First-principles data

Task: estimate the r2SCAN+SOC result for B2 ruthenium monoaluminide (Pm-3m).
Answer: DOS near EF (about ±0.4 eV) 0.729 states/eV per atom

Q: What does BEEF-vdW give for the point defect In(Sn) (next to 3 Au and 3 Cu) in Sn3Cu2Au (P63/mmc) (1-in-18 replacement)?
A: The DOS near EF (about ±0.4 eV) is 0.361 states/eV per atom.

Task: estimate the vdW-DF3-opt2 result for the point defect Ca(Ba) in Zn4LaBa (P6/mmm) (Ca doping level: 25%).
Answer: DOS near EF (about ±0.4 eV) 0.756 states/eV per atom

Task: estimate the r2SCAN meta-GGA result for RuCo4Mn (Amm2).
Answer: DOS near EF (about ±0.4 eV) 1.263 states/eV per atom, spin polarization P close to the Fermi level -11.17 % and highest spin moment of any atom 3.088 Bohr magnetons

Task: estimate the MN12-L result for B11 AuTi.
Answer: DOS near EF (about ±0.4 eV) 0.520 states/eV per atom

Task: estimate the SOGGA11 result for the point defect Pb(Sn) in SnCuPd2 (P4/mmm) (1-in-8 replacement).
Answer: DOS near EF (about ±0.4 eV) 0.423 states/eV per atom

Task: estimate the r2SCAN meta-GGA result for Pb substituting for V (7-fold site) in V5Se4 (I4/m) (1 in 15).
Answer: DOS near EF (about ±0.4 eV) 0.526 states/eV per atom

Task: estimate the r2SCAN meta-GGA result for Sn3Pd3Cu5 (Cm).
Answer: DOS near EF (about ±0.4 eV) 0.297 states/eV per atom

Q: What does SG4 give for MgPd2Zn (P4/mmm)?
A: The DOS near EF (about ±0.4 eV) is 0.229 states/eV per atom.

Task: estimate the r2SCAN meta-GGA result for the neutral point defect Vac(Al) (site 1 of 2) in Al3Ni2U (Cmmm) (36-atom supercell).
Answer: DOS near EF (about ±0.4 eV) 0.739 states/eV per atom, total magnetic moment per cell 0.001 Bohr magnetons and highest spin moment of any atom 2.165 Bohr magnetons

Task: estimate the r2SCAN meta-GGA result for RhPdCaGe2 (I-4m2).
Answer: DOS near EF (about ±0.4 eV) 0.509 states/eV per atom

Task: estimate the BEEF-vdW result for the point defect Al(Zn) in Zn2Ni3Mn (P4/mmm) (1-in-8 replacement).
Answer: DOS near EF (about ±0.4 eV) 0.543 states/eV per atom, spin polarization P close to the Fermi level -14.68 %, total magnetic moment per cell 17.93 Bohr magnetons and highest spin moment of any atom 3.491 Bohr magnetons

Task: estimate the HSE06 hybrid DFT result for the neutral point defect Vac(Sc) in BiZrSc (I4/mmm) (30-atom supercell).
Answer: DOS near EF (about ±0.4 eV) 0.756 states/eV per atom

Q: What does optB88-vdW give for Sc substituting for Ta in C15 TaV2 (Fd-3m) (1 in 8)?
A: The DOS near EF (about ±0.4 eV) is 1.448 states/eV per atom.

Task: estimate the DFT-LDA result for LaRh6Sn4 (P-6m2).
Answer: DOS near EF (about ±0.4 eV) 0.501 states/eV per atom

Q: What does r2SCAN+D4 give for the point defect Cd(Zn) (site 1 of 3) in Zn11Ca (I41/amd) (1-in-22 replacement)?
A: The DOS near EF (about ±0.4 eV) is 0.181 states/eV per atom.

Task: estimate the HISS result for SnSc2As (R-3m).
Answer: DOS near EF (about ±0.4 eV) 0.275 states/eV per atom

Task: estimate the r2SCAN meta-GGA result for the neutral point defect Vac(Hf) in GaRh2Hf (P4/mmm) (32-atom supercell).
Answer: DOS near EF (about ±0.4 eV) 0.318 states/eV per atom

Q: What does GFN1-xTB (tight binding) give for W3TaS3Se5 (Cm)?
A: The DOS near EF (about ±0.4 eV) is 0.393 states/eV per atom.

Task: estimate the r2SCAN meta-GGA result for the point defect Al(Si) in Y3Si2 (P4/mbm) (Al doping level: 6.25%).
Answer: DOS near EF (about ±0.4 eV) 0.767 states/eV per atom

Q: What does r2SCAN meta-GGA give for the neutral point defect Vac(Se) (site 1 of 2) in ordered ScTe0.25Se0.75 (Pmmm) (32-atom supercell)?
A: The DOS near EF (about ±0.4 eV) is 0.672 states/eV per atom.

Q: What does vdW-DF-cx give for Al6CoRh3Ru2 (I4/mmm) (remark: doubtful)?
A: The DOS near EF (about ±0.4 eV) is 0.297 states/eV per atom.

Task: estimate the DFT (PBEsol) result for ordered In0.25Ga1.25Al0.5NP (P1) (remark: doubtful: it relaxed to a cell whose proportions differ from the given one's by over 8%).
Answer: DOS near EF (about ±0.4 eV) 0.070 states/eV per atom and ΔH_mix relative to In3AlN2P2 (Cm) and Ga3AlN2P2 (Cm) 43.29 meV per atom

Task: estimate the r2SCAN meta-GGA result for A15 NiV3.
Answer: DOS near EF (about ±0.4 eV) 1.297 states/eV per atom